{"formula": "C6Si5Sn", "sg": "P3m1, #156", "xc": "HSE06@PBE", "calculated widest band gap in the vicinity of the Fermi level [eV]": 1.599, "calculated HOMO-LUMO gap [eV]": 1.599}